1. Al₂VO₄ (Imma): r²SCAN+U formation energy -3.01 eV/atom
2. La₂O₃ (lanthanum(III) oxide) (C2/m): r2SCAN formation energy -3.60 eV/atom; vs lab value: La2O3 (trigonal, P-3m1): formation enthalpy -1793 kJ/mol
3. Ag₂Au₈Al (C2/m): r2SCAN formation energy -0.11 eV/atom
4. Nb₂VO₆ (P4₂/mnm): r2SCAN formation energy -2.82 eV/atom
5. NaTa7Ge7Sb7 (P4/nmm): r²SCAN+rVV10 formation energy -0.23 eV/atom
6. WMo₂Al₈ (C2/m): r2SCAN formation energy -0.31 eV/atom
7. Sr₂Sc₃Ge₄ (Pnma): r2SCAN formation energy -0.83 eV/atom
8. Zn₅Te₄Se (I4̄): r2SCAN formation energy -0.62 eV/atom
9. Zr₄Nb₄Si₈Sb₄Se₃S (P4mm): r2SCAN formation energy -0.84 eV/atom
10. ZrInAl2 (I4/mmm): r2SCAN formation energy -0.35 eV/atom
11. La₄Sn₂NF (Pmn2₁): r2SCAN formation energy -1.59 eV/atom
12. MgHgTe₂ (R3m): HSEsol formation energy -0.63 eV/atom
13. PbLa6HfO12 (R-3): r²SCAN+rVV10 formation energy -3.47 eV/atom
14. Mg2PtGa (F-43m): r2SCAN formation energy -0.53 eV/atom
15. Sc₈ThGe₂S₈ (C2): r2SCAN formation energy -1.90 eV/atom
16. LaAlN₂ (I4̄2d): HSE06 formation energy -1.27 eV/atom